Calculated properties

rVV10 predicts that a 2D sheet of monoclinic Bi2SbScTe6 (Pm, no. 6) (layer count 1) (remark: doubtful) has a CBM depth below vacuum of 4.6 eV.